According to PBE, orthorhombic Ba2 In1 Te5 Y1 [Cmc21, no. 36] has a net magnetic moment of 0.0 μB per atom.